Computed values

Y3Si2I [No. 164] by PET-OMat-S (machine-learned potential) -> shear modulus (Hill average) 26.69 GPa, Young's modulus (Hill average) 66.17 GPa, elastic constant C11 82.26 GPa, elastic constant C12 26.24 GPa, elastic constant C13 26.21 GPa, elastic constant C33 62.53 GPa
Sc4InN5 [No. 166] by PET-OMat-S (machine-learned potential) -> shear modulus (Hill average) 124.4 GPa, Young's modulus (Hill average) 305.3 GPa, elastic constant C11 376.7 GPa, elastic constant C12 100.3 GPa, elastic constant C13 88.25 GPa, elastic constant C33 372.0 GPa
Si3Ge [P-4m2] by PBEsol -> shear modulus (Hill average) 58.58 GPa, Young's modulus (Hill average) 143.7 GPa, Poisson's ratio (Hill average) 0.227, longitudinal speed of sound in a polycrystal 7.271 km/s, transverse speed of sound in a polycrystal 4.322 km/s, elastic Debye temperature 518.3 K
NaCd2Ga [No. 216] by MACE-MPA-0 (machine-learned potential) -> shear modulus (Hill average) 7.62 GPa, Young's modulus (Hill average) 21.05 GPa, highest zone-centre vibration of the computed cell 164.6 cm⁻¹, Poisson's ratio (Hill average) 0.381
Ti3MoN2 [No. 44] by PET-MAD-S 1.6 (machine-learned potential) -> shear modulus (Hill average) 104.2 GPa, Young's modulus (Hill average) 267.4 GPa
Ga2AlBi3 [No. 119] by PBEsol -> shear modulus (Hill average) 21.06 GPa, Young's modulus (Hill average) 54.33 GPa, elastic constant C11 73.97 GPa, elastic constant C12 22.30 GPa, elastic constant C13 33.19 GPa, elastic constant C33 62.42 GPa
Sc6InGaN8 [No. 71] by PET-OMat-S (machine-learned potential) -> shear modulus (Hill average) 121.9 GPa, Young's modulus (Hill average) 301.4 GPa, highest zone-centre vibration of the computed cell 632.9 cm⁻¹, energy of mixing from Sc3InN4 and Sc3GaN4 in the Cmmm structure 6.474 meV/atom
Ti2N2O [No. 9] by PBE -> shear modulus (Hill average) 92.61 GPa, Young's modulus (Hill average) 242.3 GPa, Poisson's ratio (Hill average) 0.308, longitudinal speed of sound in a polycrystal 8.750 km/s, transverse speed of sound in a polycrystal 4.607 km/s